Simulation summary

DFT-LDA run on Cu₂HgPbS₄ in I4̄2m, at 3 GPa finished: average DOS within approximately ±0.2 eV of the Fermi level = 0.239 states/eV per atom